## ordered Hf0.75Zr0.25C in Pm-3m
r2SCAN meta-GGA results
enthalpy of formation: -1.1 eV per atom

## InAsTe in Pnma
HSE06+D3 results
remark: relaxed again to a volume 8% smaller than its try's
ω_max(Γ) in HSE06 without LO-TO splitting: 259 cm⁻¹

## V5GeSi2 in I4/mcm
r2SCAN meta-GGA results
r2SCAN square-wire resistivity ρ (w = 8 nm, T = 300 K, any SOC correction included): 60.0 μΩ cm
Drude transport lifetime τtr at T = 300 K: 11.9 fs
ρph(77 K) from Ziman's formula (r2SCAN, with any SOC correction): 4.11 μΩ cm
r2SCAN plasma frequency: 3.07 eV
phonon-limited TCR at 300 K (r2SCAN, including any SOC correction): 0.399 % per K
ratio of worst-direction to best-direction resistivity in r2SCAN, after any SOC correction: 1.06

## BaInGeF in P4/nmm
HSE06 hybrid DFT results
ρ_calc: 5.85 g/cm³
decomposition energy (negative if stable): 28 meV atom⁻¹

## CdZnSi2P4 in I-4
an optimally tuned hybrid with spin-orbit coupling results
theoretical band gap: 2.2 eV

## calcium yttrium oxide Ca2Y2O5 in Cmce
HSE06 hybrid DFT results
total magnetic moment per atom: 0.0 Bohr magnetons per atom

## HoSeF in Pnma, (201)-oriented surface
r²SCAN+rVV10 results
surface energy per unit area: 0.8 J/m^2

## LiCaMgSiN3 in C2/m
MPB, on r²SCAN with the gap of HSE06 results
smallest distance between the centers of two waveguides for 532 nm light: 863 nm